{"compound": "NiHfGe2O7", "space_group": "P1", "method": "r²SCAN", "calculated least direct gap [eV]": 2.80, "calculated band gap with spin-orbit coupling [eV]": 2.74}
{"compound": "triclinic Bi₃NbO₇ (bismuth niobium oxide)", "space_group": "P1̄, No. 2", "method": "r2SCANh", "energy of formation [eV/atom]": -1.8}
{"compound": "rhombohedral HgSiO₃", "space_group": "R3̄, No. 148", "method": "r2SCAN0", "static permittivity": 5}
{"compound": "Ag2AuRhS4", "space_group": "Pbam", "method": "r²SCAN", "bulk modulus [GPa]": 68}
{"compound": "LuCuO2", "space_group": "R-3m", "method": "r²SCAN", "density [g/cm³]": 7.76, "energy above competing phases [meV/atom]": 31, "cohesive energy [eV/atom]": 6.05}
{"compound": "orthorhombic Ti₃SnO₈ (titanium tin oxide)", "space_group": "Immm, No. 71", "system": "(010) facet", "method": "r²SCAN", "surface energy [J/m2]": 0.7}
{"compound": "cubic BaSrGaTaO₆", "space_group": "F4̄3m, No. 216", "method": "PBE0", "remark": "without LO-TO splitting", "top optical phonon [cm-1]": 843}
{"compound": "monoclinic CaO₂ (calcium oxide)", "space_group": "C2/c, No. 15", "system": "gap: HSE06, wavelength: 589, thickness: 500", "method": "r2SCAN with independent particles and HSE06's gap, where absorption reaches 1 per μm", "photon energy at which absorption reaches 1 per μm [eV]": 5.49}
{"compound": "cubic intermetallic NiBe₂", "space_group": "Fd3̄m, No. 227", "system": "spin-orbit: if heavy", "method": "isotropic Eliashberg theory in r2SCAN", "superconducting temperature by isotropic Eliashberg theory in r2SCAN, with any correction for spin-orbit coupling [K]": 0.8}
{"compound": "tetragonal V₃B₄ (vanadium boride)", "space_group": "P4₂/nmc, No. 137", "method": "r²SCAN", "net moment [μB/atom]": 0.0}
{"compound": "PbPdO2", "space_group": "Pccm", "method": "r2SCAN with spin-orbit coupling", "inversion energy by r2SCAN (negative if inverted) [eV]": 0.46}
{"compound": "tetragonal Ni₃Sb (nickel antimonide)", "space_group": "I4/mmm, No. 139", "method": "r²SCAN", "calculated band gap [eV]": 0.0}